With DFT-r2SCAN, we obtain for Ba4PtAg3 intermetallic (space group Pmm2) a unscreened plasma energy of free electrons of 3.26 eV, a least unscreened plasma energy over polarisations of 2.29 eV, a lowest plasmon of 6.94 eV, a plasmonic quality −ε1/ε2 at 633 nm of 0.24, a sunlight absorbed by an opaque piece of 50 % and a daylight through a 10 nm film of 44 %.
Calculations on BaLaMg6 intermetallic (space group Amm2) with DFT-r2SCAN yield a unscreened plasma energy of free electrons of 2.54 eV, a least unscreened plasma energy over polarisations of 2.18 eV, a lowest plasmon of 9.84 eV, a plasmonic quality −ε1/ε2 at 633 nm of 0.79, a sunlight absorbed by an opaque piece of 35 % and a daylight through a 10 nm film of 36 %.